First-principles data

Formula, Symmetry, Method, Enthalpy of formation [eV per atom]
TiNbSi4C6, Pmm2, r2SCAN meta-GGA, -0.20